Computed values

1. reaction Rh(cod)(Cp)* + O* → Rh(cyclo[CCHCHCHCH])(cod)* + OH* on Rh(111) precovered with 7.6 O per nm², 1.57 nm² cell, cod: 1,5-cyclooctadiene: r²SCAN+rVV10//rev-vdW-DF2 (remark: the same calculation in rev-vdW-DF2 missed its lab check on clean surfaces' barriers; the layer rearranges into a higher form than its reference, and a lower one may exist; the layer has a lower arrangement that the search missed; the search may have missed a lower arrangement of the layer; the slab's lower magnetic state isn't used) ETS − EIS, with the reactants adsorbed separately as the initial state 0.71 eV